We ran DFT-PBEsol on tetragonal Ca$_2$Ni$_6$P$_5$ in #139 (ε_[001] = +3%, uniaxial) and found that its mean atomic volume is 13.5 Å³ per atom.
We ran rev-vdW-DF2 on trigonal AlTlNP in #156 and found that its enthalpy of formation is -0.23 eV atom⁻¹.
When AlB3P4 in P-43m is calculated with PBE0, the calculated smallest direct gap is 2.589 eV.
When hexagonal LuGaO$_3$ in #194 ((0001) biaxial strain, ε = -0.5%) is calculated with DFT-PBEsol, the mean atomic volume is 11.6 Å³ per atom.
We ran DFT (r2SCAN) on orthorhombic Si$_2$GeO$_6$ in #21 (remark: doubtful) and found that its hole conductivity effective mass (directional harmonic mean) is 2.982 mₑ.
When monoclinic GeSi$_2$C$_2$Sn in #8 is calculated with DFT (r2SCAN), the calculated electronic band gap is 0.00 eV.
We ran PET-OMat-S (machine-learned potential) on tetragonal MnCoPt$_3$Ni$_3$ in #115 ((001) biaxial strain, ε = -0.75%) and found that its ΔE vs. the undeformed cell is 1.197 meV/atom and its mean in-plane stress (negative in compression) is -1.967 GPa.
We ran SCAN on tetragonal PtTe in #131 and found that its enthalpy of formation is -0.40 eV atom⁻¹.
We ran LDA (VWN) on tetragonal Cu$_2$PbNP in #123 and found that its density of states N(E) averaged over approximately E$_F$ ± 0.2 eV is 0.660 states/eV per atom.
We ran GW (G0W0@PBE) on ZnSiN2 in R3m and found that its calculated electronic band gap is 1.99 eV.
When body-centered cubic tantalum metal is calculated with DFT-PBEsol, the density of states N(E) averaged over approximately E$_F$ ± 0.2 eV is 1.310 states/eV per atom, the avg. Fermi velocity v$_F$ is 6.111 10⁵ m/s, the Voigt–Reuss–Hill shear modulus is 71.74 GPa, the Hill-averaged Young's modulus is 193.1 GPa, the elastic modulus C$_{11}$ is 288.0 GPa and the elastic modulus C$_{12}$ is 168.7 GPa. In the lab, it shows a shear modulus of 69 GPa (annealed), a Young's modulus of 186 GPa (body-centered cubic, 298 K), a C11 of 260.23 GPa (cubic, single crystal, 298 K) and a C12 of 161 GPa (single crystal, 300 K).
We ran DFT (r2SCAN) on tetragonal NaLaHf$_2$O$_6$ in #121 and found that its mean atomic volume is 13.2 Å³ per atom.
We ran TPSS on CoNiSi2 in Pmm2 and found that its mean atomic volume is 11.1 Å³ per atom.
We ran revTPSS on monoclinic Ti$_2$SiGe in #12 (+5.4% [001]/[010] shear strain) and found that its density of states N(E) averaged over approximately E$_F$ ± 0.2 eV is 0.533 states/eV per atom, its ΔE vs. the undeformed cell is 7.554 meV/atom and its shear stress component is 3.228 GPa.
We ran DFT-PBEsol on orthorhombic Pb$_2$Al$_3$ in #71 and found that its calculated electronic band gap is 0.00 eV.
We ran PET-OMat-S (machine-learned potential) on monoclinic In$_2$GaAlN$_4$ in #6 (ε_[010] = +1%, uniaxial) and found that its mean atomic volume is 13.6 Å³ per atom.
When hexagonal VSSe in #187 ((0001) biaxial strain, ε = +1%) is calculated with DFT-PBE, the density of states N(E) averaged over approximately E$_F$ ± 0.2 eV is 0.507 states/eV per atom, the DOS spin polarization near E$_F$ is -31.30 % and the largest local spin magnetic moment μ$_{spin}$ is 0.683 Bohr magnetons.
We ran r2SCANh on monoclinic LuScTa$_2$O$_8$ in #3 ((001) biaxial strain, ε = -2.25%) and found that its calculated smallest direct gap is 5.640 eV.
We ran LDA (VWN) on TaW2Mo3C6 in P3m1 and found that its density of states N(E) averaged over approximately E$_F$ ± 0.4 eV is 0.288 states/eV per atom.
We ran DFT (r2SCAN) on hexagonal CdIn$_2$GeO$_6$ in #187 (under an applied pressure of 10 GPa) and found that its unit-cell edge length a is 3.454 Å, its unit cell dimension c is 11.90 Å, its mass density is 6.896 g/cm3, its avg. NN distance r$_{NN}$ is 1.964 Å, its smallest first-neighbour distance of cadmium is 1.994 Å and its maximum first-shell bond length around cadmium is 1.994 Å.
When trigonal PdAu$_3$Sn in #156 is calculated with DFT (r2SCAN), the mean atomic volume is 19.7 Å³ per atom.
When orthorhombic AlBN$_2$ in #51 (under an applied pressure of 4.5 GPa) is calculated with rev-vdW-DF2 (remark: without LO-TO splitting), the highest optical phonon frequency at Γ is 1274 cm-1.
When HfSnN2F2 in P-4m2 is calculated with DFT-PBEsol, the enthalpy of formation is -1.63 eV atom⁻¹.
When PdAu in R-3m (+3.6% biaxial strain in the (10-10) plane) is calculated with DFT-PBE, the mean atomic volume is 17.2 Å³ per atom.